According to r2SCAN, Ag3F7Hf [Cm] (remark: doubtful) has a hole mass (harmonic mean over directions) of 8.083 m_e.
At the HSE06 level, As2MgO6 [P-31m] shows a theoretical band gap of 5.36 eV.